Q: What does rev-vdW-DF2 give for SnSSe in P3m1 (P3m1 order with 10% unlike pairs)?
A: The relative energy vs. the P3m1 ordering with 20% heteroatomic pairs is 0.023 meV atom⁻¹.

Task: estimate the DFT-PBE result for Pt5S7Se3 in P3m1 (P3m1 order with 10% unlike pairs) (remark: doubtful: it includes the strain energy of another functional's geometry).
Answer: relative energy vs. the P3m1 ordering with 20% heteroatomic pairs -0.535 meV atom⁻¹

Task: estimate the SevenNet-l3i5 (machine-learned potential) result for InVC2 in P3m1 (P3m1 order with 10% unlike pairs) (remark: doubtful: a label or description may not fit the structure that was computed).
Answer: relative energy vs. the P3m1 ordering with 20% heteroatomic pairs 31.40 meV atom⁻¹

Q: What does LAK give for Cd2HgZnTe4 in P3m1 (P3m1 order with 30% unlike pairs) (remark: doubtful: it includes the strain energy of another functional's geometry)?
A: The relative energy vs. the P3m1 ordering with 20% heteroatomic pairs is 0.424 meV atom⁻¹.

Task: estimate the r²SCAN+rVV10 result for Hf2SSeTe2 in P3m1 (P3m1 order with 10% unlike pairs) (remark: doubtful: it includes the strain energy of another functional's geometry).
Answer: relative energy vs. the P3m1 ordering with 20% heteroatomic pairs 2.964 meV atom⁻¹

Q: What does SCAN give for Mg2CdZnO4 in P3m1 (P3m1 order with 40% unlike pairs) (remark: doubtful: it includes the strain energy of another functional's geometry)?
A: The relative energy vs. the P3m1 ordering with 20% heteroatomic pairs is -0.137 meV atom⁻¹.

Q: What does Stillinger-Weber (force field) give for Zn4S2SeTe in P3m1 (P3m1 order with 10% unlike pairs)?
A: The relative energy vs. the P3m1 ordering with 20% heteroatomic pairs is -0.156 meV atom⁻¹.

Task: estimate the WC result for WMoSi2C4 in P3m1 (P3m1 order with 10% unlike pairs) (remark: doubtful: it includes the strain energy of another functional's geometry).
Answer: relative energy vs. the P3m1 ordering with 20% heteroatomic pairs 14.80 meV atom⁻¹